Calculated properties

orthorhombic Ti-Mo compound TiMo (Cmmm), +2.4% [100]/[010] shear strain by GGA-PBEsol (remark: without LO-TO splitting) -> highest optical phonon frequency at Γ 238 cm⁻¹
monoclinic ZrTi3O8 (zirconium titanium oxide) (P2), under 15 GPa by GGA-PBEsol -> volume per atom 9 Å³ per atom
K2TaVO6 (P4/mmm), on the lattice of K2TaNbO6 by GGA-PBE -> mean NN distance 2.145 Å, mean bond length between the V site and its 6 nearest neighbours 1.990 Å
tetragonal Mg2Na2CS (P4mm) by PET-MAD-S 1.6 (machine-learned potential) -> volume per atom 18 Å³ per atom